We ran DFT-PBEsol on NiPtZnTa in I$\bar{4}$m2 and found that its orientationally averaged ρλ figure of merit is 14.07 10⁻¹⁶ Ω m², its in-plane ρλ product is 10.32 10⁻¹⁶ Ω m², its c-axis resistivity–mean free path product is 51.36 10⁻¹⁶ Ω m² and its ν$_{VRH}$ is 0.406. When NbMo2 in Cmme is calculated with PET-OMat-S (machine-learned potential), the lowest zone-center optical phonon frequency (negative if imaginary) is 68.18 cm⁻¹. When Ir$_{3}$Mg in Imm2 (at 6 GPa) is calculated with DFT (LDA), the V/N is 13.7 A^3/atom. When MgAgInSe3 in Cm is calculated with MACE-MPA-0 (machine-learned potential) (remark: without LO-TO splitting), the ω$_{max}$(Γ) is 264 cm⁻¹.